Simulation summary

We ran r²SCAN on Pt3Ag2 in No. 139 and found that its mean Bader charge (Pt) is -0.09 e and its mean Bader charge (Ag) is 0.14 e.